DFT results

| crystal | symmetry | functional | remark | enthalpy of mixing ΔH_mix from the P3̄m1 end members LiLuTe₂ and LiScTe₂ [meV/atom] |
|---|---|---|---|---|
| Li₃Lu₂ScTe₆ | P3̄1m, trigonal | LDA (VWN) | doubtful: it includes the strain energy of another functional's geometry | 2.557 |